* freestanding (111)-oriented Hf0.5Zr0.5O2 thin film 5 cation layers thick, cut from the ferroelectric orthorhombic Pca2_1 phase, polar axis c, Hf and Zr in alternate planes, with 4 HF taken up on each face per 45 Å² cell: r²SCAN+rVV10 (remark: not checked against measurements; some molecules are loosely bound and turn easily; sensitive to the arrangement of H) E_vac at the face with positive polarisation charge referenced to E_vac at the face with negative polarisation charge -3.24 eV, ionisation energy minus that of the adsorbate-free film (taken from the bulk valence band edge, mean of both sides) -0.03 eV
* a free-standing (001) film of 6 cation layers cut from polar orthorhombic (Pca21) HfO2, polar axis c, with 3 H2O taken up on each face per 26 Å² cell, faces named by its polarization as cut: HSE06 on r²SCAN+rVV10 geometries (remark: not checked against measurements; the film left that phase as it relaxed, and what it became depends on the search; some molecules are loosely bound and turn easily; sensitive to the arrangement of H) E_vac at the face with positive polarisation charge referenced to E_vac at the face with negative polarisation charge -1.30 eV
* freestanding (101)-oriented ZrO2 thin film 8 cation layers thick, cut from the ferroelectric orthorhombic Pca2_1 phase, polar axis c, at +1.5% biaxial strain, bare: LDA on r²SCAN+rVV10 geometries (remark: not checked against measurements; it may have no barrier to the lower form; only metastable) E_vac at the face with positive polarisation charge referenced to E_vac at the face with negative polarisation charge -1.16 eV